First-principles data

compound & symmetry & system & method & remark & result \\
\hline
Ru(0001)-(2×2) with 0.25 ML of O in hcp sites & - & C atom (bonded to O and 2 C, and to Ru of the surface) of intact adsorbed hexafluoroacetylacetone (enol), coverage 0.99 per nm² & r²SCAN+rVV10 & - & internuclear distance of the carbon-oxygen bond 1.40 Å; min. C-C bond distance 1.49 Å; longest C–C bond 1.54 Å; C(adsorbate)-Ru(surface) bond distance 2.11 Å; perpendicular height above the outermost heavy atom of the adsorbate-free substrate 0.9 Å \\
hydroxylated monoclinic HfO2(-111), with 2.3 terminal OH and 2.3 bridging OH per nm² & - & C atom (bonded to O and W; one of 5 alike) of intact adsorbed W(CO)6, coverage 0.76 per nm² & r²SCAN+rVV10 & a bond of the surface opens & internuclear distance of the carbon-oxygen bond 1.17 Å; internuclear distance of the carbon-tungsten bond 1.99 Å; perpendicular height above the outermost heavy atom of the adsorbate-free substrate 1.1 Å \\
quartz (silicon(IV) oxide) & P3$_{2}$21, trigonal & complex of a carbon dopant on an oxygen site and a hafnium dopant on a silicon site, charge +1, C1 symmetry & PBEsol at r²SCAN's lattice & - & bond length r(C–O) in the defect centre 1.354 Å \\
adsorbate-free Rh(111) & - & C atom (in CO; bonded to O, and to 3 Rh of the surface) of the adsorbed product of the step CoCp(CO)2 → Co(C5H5)(CO)* + CO*, coverage 1.01 per nm² & r²SCAN+rVV10 & the product may have lower forms & internuclear distance of the carbon-oxygen bond 1.19 Å; closest C–Rh contact distance to the surface 2.05 Å; longest C–Rh bond length to the surface 2.07 Å; perpendicular height above the outermost heavy atom of the adsorbate-free substrate 1.4 Å \\
(0001)-oriented α-Al$_{2}$O$_{3}$ with its surface hydroxylated to 15.3 bridging OH per nm² & - & C atom (in a molecule with no bond to the surface; bonded to O and 2 C; one of 2 alike) of intact adsorbed hexafluoroacetylacetone (enol), coverage 0.73 per nm² & r²SCAN+rVV10 & at best metastable, as a reacted form is lower & internuclear distance of the carbon-oxygen bond 1.24 Å; min. C-C bond distance 1.42 Å; longest C–C bond 1.54 Å; perpendicular height above the outermost heavy atom of the adsorbate-free substrate 2.9 Å \\
Ir(111)-(2×2) with 0.25 ML of O in fcc sites & - & C atom (bonded to O and Co, and to O of the surface) of intact adsorbed CoCp(CO)2, coverage 0.98 per nm² & r²SCAN+rVV10 & partly dissociated, with a bond stretched by over 18%; at best metastable, as a reacted form is lower; a bond of the surface opens & internuclear distance of the carbon-oxygen bond 1.20 Å; internuclear distance of the carbon-cobalt bond 2.07 Å; C(adsorbate)-O(surface) bond distance 1.31 Å; perpendicular height above the outermost heavy atom of the adsorbate-free substrate 1.3 Å \\